{"compound": "LaPdAs", "space_group": "P63/mmc", "system": "p-type carriers", "method": "r2SCAN + SOC", "remark": "The undoped crystal's own electrons and holes change the coefficient by 10 μV/K or more up to 10²⁰ per cm³ at 300 K, up to 10²⁰ at 600 K and up to 10²⁰ at 900 K, and the second set's often at heavier doping and lower temperature too. Those values, of which some even have their sign reversed, hang on the overlap, and on giving electrons and holes the same relaxation time. r2SCAN can close a real gap. HSE06 gives these bands no gap", "S at carrier concentration 1e+19 cm⁻³ and T = 600 K [μV/K]": 1}
{"compound": "CuGaSiSe4", "space_group": "I-4", "system": "holes", "method": "HSE06 + SOC", "S at carrier concentration 1e+18 cm⁻³ and T = 600 K [μV/K]": 732, "S at carrier concentration 1e+19 cm⁻³ and T = 600 K [μV/K]": 534, "S at carrier concentration 1e+20 cm⁻³ and T = 600 K [μV/K]": 343, "S at carrier concentration 1e+21 cm⁻³ and T = 600 K [μV/K]": 169}
{"compound": "Cs2TeOF4", "space_group": "Cmcm", "system": "holes", "method": "HSE06 + SOC", "remark": "The holes are so heavy that they may hop rather than move in bands, which the calculation assumes", "S at carrier concentration 1e+18 cm⁻³ and T = 600 K [μV/K]": 845, "S at carrier concentration 1e+19 cm⁻³ and T = 600 K [μV/K]": 646, "S at carrier concentration 1e+20 cm⁻³ and T = 600 K [μV/K]": 448, "S at carrier concentration 1e+21 cm⁻³ and T = 600 K [μV/K]": 247}
{"compound": "Y2WO6", "space_group": "P212121", "system": "electron transport", "method": "r2SCAN + SOC", "remark": "The electrons are so heavy that they may hop rather than move in bands, which the calculation assumes", "S at carrier concentration 1e+18 cm⁻³ and T = 600 K [μV/K]": -716, "S at carrier concentration 1e+19 cm⁻³ and T = 600 K [μV/K]": -518, "S at carrier concentration 1e+20 cm⁻³ and T = 600 K [μV/K]": -320, "S at carrier concentration 1e+21 cm⁻³ and T = 600 K [μV/K]": -124}
{"compound": "Rb2P3", "space_group": "Fmmm", "system": "electron transport", "method": "HSE06 + SOC", "S at carrier concentration 1e+18 cm⁻³ and T = 600 K [μV/K]": -596, "S at carrier concentration 1e+19 cm⁻³ and T = 600 K [μV/K]": -401, "S at carrier concentration 1e+20 cm⁻³ and T = 600 K [μV/K]": -224, "S at carrier concentration 1e+21 cm⁻³ and T = 600 K [μV/K]": -100}
{"compound": "InCl3", "space_group": "C2/m", "system": "p-type carriers", "method": "HSE06 + SOC", "S at carrier concentration 1e+18 cm⁻³ and T = 600 K [μV/K]": 836, "S at carrier concentration 1e+19 cm⁻³ and T = 600 K [μV/K]": 638, "S at carrier concentration 1e+20 cm⁻³ and T = 600 K [μV/K]": 440, "S at carrier concentration 1e+21 cm⁻³ and T = 600 K [μV/K]": 245}
{"compound": "NaGaCl4", "space_group": "P212121", "system": "electron transport", "method": "r2SCAN + SOC", "S at carrier concentration 1e+21 cm⁻³ and T = 600 K [μV/K]": -32}
{"compound": "SnSiP3", "space_group": "Pnma", "system": "holes", "method": "HSE06 + SOC", "S at carrier concentration 1e+21 cm⁻³ and T = 600 K [μV/K]": -5}
{"compound": "BaAgBiTe3", "space_group": "P21/m", "system": "p-type carriers", "method": "HSE06 + SOC", "S at carrier concentration 1e+21 cm⁻³ and T = 600 K [μV/K]": 35}
{"compound": "LaBiO3", "space_group": "R3c", "system": "p-type carriers", "method": "HSE06 + SOC", "S at carrier concentration 1e+18 cm⁻³ and T = 600 K [μV/K]": 820, "S at carrier concentration 1e+19 cm⁻³ and T = 600 K [μV/K]": 622, "S at carrier concentration 1e+20 cm⁻³ and T = 600 K [μV/K]": 424, "S at carrier concentration 1e+21 cm⁻³ and T = 600 K [μV/K]": 229}
{"compound": "LuBiO4", "space_group": "P2/c", "system": "p-type carriers", "method": "HSE06 + SOC", "S at carrier concentration 1e+18 cm⁻³ and T = 600 K [μV/K]": 795, "S at carrier concentration 1e+19 cm⁻³ and T = 600 K [μV/K]": 597, "S at carrier concentration 1e+20 cm⁻³ and T = 600 K [μV/K]": 400, "S at carrier concentration 1e+21 cm⁻³ and T = 600 K [μV/K]": 216}
{"compound": "Nb4AlC3 MAX phase", "system": "p-type carriers", "method": "HSE06 + SOC", "S at carrier concentration 1e+18 cm⁻³ and T = 600 K [μV/K]": -27, "S at carrier concentration 1e+19 cm⁻³ and T = 600 K [μV/K]": -27, "S at carrier concentration 1e+20 cm⁻³ and T = 600 K [μV/K]": -27, "S at carrier concentration 1e+21 cm⁻³ and T = 600 K [μV/K]": -25}
{"compound": "Sn4GeTe4Se", "space_group": "R3m", "system": "holes", "method": "HSE06 + SOC", "S at carrier concentration 1e+18 cm⁻³ and T = 600 K [μV/K]": -11}
{"compound": "orthorhombic BaPbO3", "system": "p-type carriers", "method": "HSE06 + SOC", "S at carrier concentration 1e+18 cm⁻³ and T = 600 K [μV/K]": 258, "S at carrier concentration 1e+19 cm⁻³ and T = 600 K [μV/K]": 497, "S at carrier concentration 1e+20 cm⁻³ and T = 600 K [μV/K]": 312, "S at carrier concentration 1e+21 cm⁻³ and T = 600 K [μV/K]": 127}
{"compound": "rhombohedral Bi2Te3", "system": "electron transport", "method": "HSE06 + SOC", "S at carrier concentration 1e+18 cm⁻³ and T = 600 K [μV/K]": 0}
{"compound": "BaZnGe", "space_group": "P63/mmc", "system": "electron transport", "method": "HSE06 + SOC", "S at carrier concentration 1e+19 cm⁻³ and T = 600 K [μV/K]": -2}
{"compound": "CaC2-III", "system": "p-type carriers", "method": "HSE06 + SOC", "S at carrier concentration 1e+18 cm⁻³ and T = 600 K [μV/K]": 835, "S at carrier concentration 1e+19 cm⁻³ and T = 600 K [μV/K]": 637, "S at carrier concentration 1e+20 cm⁻³ and T = 600 K [μV/K]": 439, "S at carrier concentration 1e+21 cm⁻³ and T = 600 K [μV/K]": 243}
{"compound": "tetragonal chalcocite (Cu2S)", "system": "electron transport", "method": "HSE06 + SOC", "S at carrier concentration 1e+18 cm⁻³ and T = 600 K [μV/K]": -446, "S at carrier concentration 1e+19 cm⁻³ and T = 600 K [μV/K]": -258, "S at carrier concentration 1e+20 cm⁻³ and T = 600 K [μV/K]": -123}
{"compound": "NaCaIrH6", "space_group": "F-43m", "system": "p-type carriers", "method": "HSE06 + SOC", "remark": "The holes are so heavy that they may hop rather than move in bands, which the calculation assumes", "S at carrier concentration 1e+18 cm⁻³ and T = 600 K [μV/K]": 878, "S at carrier concentration 1e+19 cm⁻³ and T = 600 K [μV/K]": 679, "S at carrier concentration 1e+20 cm⁻³ and T = 600 K [μV/K]": 481, "S at carrier concentration 1e+21 cm⁻³ and T = 600 K [μV/K]": 280}
{"compound": "Ba2TiSnO6", "space_group": "Fm-3m", "system": "electron transport", "method": "HSE06 + SOC", "S at carrier concentration 1e+21 cm⁻³ and T = 600 K [μV/K]": -168}
{"compound": "Sm3TlC", "space_group": "Pm-3m", "system": "electrons", "method": "DFT-HSE06", "S at carrier concentration 1e+18 cm⁻³ and T = 600 K [μV/K]": 16, "S at carrier concentration 1e+19 cm⁻³ and T = 600 K [μV/K]": 12, "S at carrier concentration 1e+20 cm⁻³ and T = 600 K [μV/K]": -30, "S at carrier concentration 1e+21 cm⁻³ and T = 600 K [μV/K]": -77}
{"compound": "Ba3(BO3)P", "space_group": "P63/mmc", "system": "p-type carriers", "method": "r2SCAN + SOC", "S at carrier concentration 1e+21 cm⁻³ and T = 600 K [μV/K]": 98}
{"compound": "Sr3SiO", "space_group": "Pnma", "system": "p-type carriers", "method": "HSE06 + SOC", "S at carrier concentration 1e+21 cm⁻³ and T = 600 K [μV/K]": 51}
{"compound": "PdP2", "space_group": "C2/c", "system": "holes", "method": "HSE06 + SOC", "S at carrier concentration 1e+18 cm⁻³ and T = 600 K [μV/K]": 692, "S at carrier concentration 1e+19 cm⁻³ and T = 600 K [μV/K]": 494, "S at carrier concentration 1e+20 cm⁻³ and T = 600 K [μV/K]": 296, "S at carrier concentration 1e+21 cm⁻³ and T = 600 K [μV/K]": 114}